First-principles data

| crystal | system | method | remark | result |
|---|---|---|---|---|
| amorphous oxide of Ga and Zn in the atomic ratio 1:5 | Zn atom (bonded to 4 O; 3.60 Å from the defect) at interstitial H (charge +1; as a hydroxyl; nearest metals Zn at 2.4 Å, Zn at 2.6 Å, Zn at 3.1 Å, Ga at 3.1 Å and Zn at 3.1 Å) | LAK on r2SCAN geometries | such values missed their lab check; a learned potential made the glass | ⁶⁷Zn C_Q 16.1 MHz |
| amorphous In-Zn oxide (In:Zn = 1:3) | Zn atom (bonded to 3 O; to 4 O without the defect; 1.53 Å from the defect) at an O vacancy (charge 0; the missing O was bonded to 1 In and 3 Zn; nearest metals Zn at 1.5 Å, Zn at 1.5 Å, In at 2.1 Å, Zn at 2.5 Å and Zn at 3.0 Å) | LAK on r2SCAN geometries | such values missed their lab check; a learned potential made the glass; it may ionize in a larger cell; the sign means little, as η is near 1 | ⁶⁷Zn C_Q 13.3 MHz |
| In-Ga-Zn oxide (amorphous, 1:3:6 metal atomic ratio) | Zn atom (bonded to 4 O at 1.87 to 2.13 Å), defect-free, quenched sample 7 | LAK on r2SCAN geometries | such values missed their lab check; a learned potential made the glass | ⁶⁷Zn C_Q -25.6 MHz |
| amorphous In-Zn oxide (In:Zn = 1:2) | Zn atom (bonded to 4 O; 3.25 Å from the defect) at an O vacancy (charge 0; the missing O was bonded to 2 In and 2 Zn; nearest metals Zn at 1.7 Å, In at 2.1 Å, In at 2.1 Å, Zn at 2.7 Å and Zn at 3.3 Å) | HSE06 on r2SCAN geometries | such values missed their lab check; a learned potential made the glass; it may ionize in a larger cell | ⁶⁷Zn C_Q 24.7 MHz |
| In-Ga-Zn oxide (amorphous, 2:1:3 metal atomic ratio) | Zn atom (bonded to 4 O; to 5 O without the defect; 2.47 Å from the defect) at an O vacancy holding two H (charge 0; as two H on metals; the missing O was bonded to 3 In and 1 Zn; nearest metals In at 2.0 Å, In at 2.1 Å, Zn at 2.5 Å, In at 2.6 Å and Zn at 3.2 Å) | LAK on r2SCAN geometries | such values missed their lab check; a learned potential made the glass | ⁶⁷Zn C_Q 21.7 MHz |
| amorphous Ga-Zn oxide (Ga:Zn = 1:1) | Zn atom (bonded to 4 O; 3.85 Å from the defect) at interstitial H (charge -1; as a hydroxyl; nearest metals Zn at 2.4 Å, Ga at 2.4 Å, Zn at 2.4 Å, Zn at 2.6 Å and Ga at 3.2 Å) | r²SCAN | such values missed their lab check; a learned potential made the glass; metals trap two of the electrons; includes a lasting rearrangement of the glass; the sign means little, as η is near 1 | ⁶⁷Zn C_Q -20.6 MHz; EFG asymmetry parameter η 0.96 |
| amorphous oxide of Ga and Zn in the atomic ratio 1:2 | Zn atom (bonded to 5 O; 4.00 Å from the defect) at interstitial H (charge -1; as H on metal; nearest metals Zn at 1.6 Å, Zn at 1.7 Å, Ga at 2.5 Å, Zn at 2.9 Å and Zn at 2.9 Å) | LAK on r2SCAN geometries | such values missed their lab check; a learned potential made the glass; usually not the lowest form at this charge; includes a lasting rearrangement of the glass; the sign means little, as η is near 1 | ⁶⁷Zn C_Q 31.1 MHz |
| amorphous InGaZnO4 | Zn atom (bonded to 4 O; 3.80 Å from the defect) at an O vacancy holding one H (charge -1; as H on metal; the missing O was bonded to 3 In; nearest metals In at 1.7 Å, In at 1.8 Å, In at 2.2 Å, Zn at 3.1 Å and In at 3.2 Å) | LAK on r2SCAN geometries | such values missed their lab check; a learned potential made the glass; it may ionize in a larger cell; metals trap two of the electrons, and in HSE06 such forms are almost never as stable as charge +1 | ⁶⁷Zn C_Q 20.0 MHz |